Calculated properties

Task: estimate the ωB97M-V/SMD//B3LYP-D4 result for the first transition state in the aqueous cleavage of the Si-Sb bond of SiH2(OH)-SbH2 (a cluster model of antimony-doped silicon) by HF2⁻ (3 further explicit waters, etchant at 1 mol/L, associative path; at this point: Si-F forms) (remark: the vibrations don't confirm a saddle).
Answer: Si-Sb Wiberg bond order (bond to the leaving group) 0.96, intrinsic atomic orbital (IAO) charge on the Si center 0.88 e, charge of the departing Sb atom in the intrinsic atomic orbital basis 0.15 e and Wiberg bond order of the Si–F bond being formed 0.14